DFT results

At the r2SCAN level, monoclinic GaAlS2Se (#8) (under biaxial strain of +1% in the (100) plane) shows a strain energy per atom of 1.294 meV atom⁻¹ and an avg. in-plane stress (+ = tension) of 0.886 GPa. At the SCAN+rVV10 level, rhombohedral ordered Sr0.5Ca0.5S (#166) (under biaxial strain of +1% in the (10-10) plane) shows a strain energy per atom of 1.969 meV atom⁻¹ and an avg. in-plane stress (+ = tension) of 1.199 GPa.